Computed values

Calculations on C13H13N3OS (P21) with r2SCAN+rVV10 yield an elastic constant (C44) of 3.3 GPa, an elastic constant (C55) of 1.8 GPa, an elastic constant (C66) of 19.3 GPa, an elastic constant (C15) of -0.4 GPa, an elastic constant (C25) of 0.6 GPa and an elastic constant (C35) of -0.6 GPa. Calculations on Al12 Co1 Cr1 (Amm2) with DFT-r2SCAN yield an elastic constant (C11) of 178 GPa, an elastic constant (C12) of 55.9 GPa, an elastic constant (C13) of 76.3 GPa, an elastic constant (C22) of 249 GPa, an elastic constant (C23) of 35.7 GPa and an elastic constant (C33) of 208 GPa. With DFT-r2SCAN, we obtain for Pt1 S2 (Pnma) an elastic constant (C11) of 153 GPa, an elastic constant (C12) of 68.4 GPa, an elastic constant (C13) of 67.8 GPa, an elastic constant (C22) of 199 GPa, an elastic constant (C23) of 51.5 GPa and an elastic constant (C33) of 98.8 GPa. Calculations on Nb3VC2As2 (P3m1) with DFT-r2SCAN yield an elastic constant (C11) of 347 GPa, an elastic constant (C12) of 119 GPa, an elastic constant (C13) of 159 GPa, an elastic constant (C33) of 365 GPa, an elastic constant (C44) of 172 GPa and an elastic constant (C14) of 6.3 GPa.